First-principles data

r2SCAN+rVV10 gives an inhibitor layer of CF3COOH (bound by CF3COOH → C2O2F3* + ½ H2) on clean ruthenium (0001) surface (lateral cell area 1.57 nm², 0.6 molecules per square nanometre) a mean length of the O-Ru bonds to the surface of 2.11 Å, a mean Bader charge of a molecule's largest adsorbed fragment of -0.67 e and a change in the cell's dipole moment from the uninhibited surface (positive if its positive end points outward) of -0.18 e Å.